Compound, Case, Method, Remark, "R(Mo-N) in the transition-state geometry, new bond [Å]", "R(Cl-Ga) in the transition-state geometry, new bond [Å]", TS bond length of the Mo–Cl bond that is cleaved [Å], "Lower bound on ν‡ (imaginary mode, absolute value) [cm-1]"
GaN(10-10) surface without adsorbates, "reaction MoO2Cl2 → MoO2Cl* + Cl* (dissociative adsorption), 0.99 nm² cell", r2SCAN+rVV10, the saddle covers only a later part of the step; the saddle may be that of another motion, 3.34, 2.16, 3.61, 56